Simulation summary

fluorite-type platinum dialuminide, (111)-oriented surface, 3.4 Å film
functional: PW91
remark: doubtful
density of states within about 0.2 eV of the Fermi energy: 0.551 states/eV per atom